First-principles data

Ca3Ag2Al7 (space group R-3m), (01-15) surface / r²SCAN / work function φ: 3.52 eV
HfTaGaB3 (space group Cmcm), (010) surface / r²SCAN / work function φ: 3.79 eV
cubic ScNi3Cu2 (space group P213, No. 198), (100) slab / r²SCAN / work function φ: 4.62 eV
cubic Ni3Ga3Ge4 (space group Im-3m, No. 229), (211) slab, spin-paired calculation / r²SCAN / work function φ: 4.45 eV
LiTiTa3N5 (space group C2/m), (101) surface / r²SCAN / work function φ: 4.27 eV
tetragonal Sc2Ti5Al13 (space group P4/mmm, No. 123), (113) slab / r²SCAN / work function φ: 4.10 eV
tetragonal MgNiAl2 (space group P4/mmm, No. 123), (110) slab, spin-paired calculation / r²SCAN / work function φ: 4.07 eV
Pd5Au4Al (space group Cmmm), (151) surface / GGA-PBEsol / work function φ: 5.20 eV
trigonal Fe2Al (space group P-3m1, No. 164), (11-20) slab / r²SCAN / work function φ: 4.66 eV
hexagonal Nb3Mo2Ge3C (space group P63/mcm, No. 193), (0001) slab / r²SCAN / work function φ: 4.20 eV
YCo5 (space group P6/mmm), (11-21) surface / r²SCAN / work function φ: 4.05 eV
orthorhombic Sc2B3C (space group Cmcm, No. 63), (101) slab / r²SCAN / work function φ: 3.72 eV
tetragonal Ta4MoFe (space group P4/mmm, No. 123), (001) slab / r²SCAN / work function φ: 4.27 eV
tetragonal Co3In6Te (space group I4/mmm, No. 139), (100) slab / r²SCAN / work function φ: 4.37 eV
orthorhombic Li2Nb3Ga7O2 (space group Pmma, No. 51), (001) slab / r²SCAN / work function φ: 3.37 eV
cubic Y2Ni2O7 (space group Fd-3m, No. 227), (211) slab, spin-paired calculation / r²SCAN+U+rVV10 / work function φ: 5.39 eV